Simulation summary

HfSn2SiO8 (Cmm2) by r2SCAN => CBM effective mass 0.34 m_0
SnZn3TeSe3 (No. 6) by PBEsol => CBM effective mass 0.27 m_0